- Ni2Al3 [P-3m1], Cl interstitial (Cl_i), most stable site, Cl next to 4 Al, host Ni displaced off the lattice sites: r2SCAN vibrational energy ħω of Cl in the fixed host (lowest of three modes) 15 meV, vibrational energy ħω of Cl in the fixed host (middle of three modes) 30 meV, vibrational energy ħω of Cl in the fixed host (highest of three modes) 39 meV